formula & system & method & remark & E_B(Ir 4f7/2) (E_F = 0, calibrated to one experimental line) [eV] & Ir 4f7/2 BE shift from the substrate signal [eV] \\
\hline
bare Ir(111) surface & surface Ir atom (bonded to H and 9 Ir, and to C and B of the adsorbate; 0.1 Å above the adsorbate-free surface's top heavy atom; one of 3 alike) beside intact adsorbed BMe3, coverage = 0.98/nm2 & PBEsol ΔSCF on r2SCAN+rVV10 geometries & its lab check passed, but had no case like this; at best metastable, as a reacted form is lower & 60.64 & -0.17 \\